Sn3Ge2Si3 in P3m1, at 2 GPa / DFT-r2SCAN / a-axis length: 4.100 Å / c lattice constant: 13.82 Å / ρ: 4.832 g/cm³ / nearest-neighbor distance averaged over all atoms: 2.486 Å / d_min(Sn–first shell): 2.540 Å / longest Sn–neighbour distance in the first coordination sphere: 2.705 Å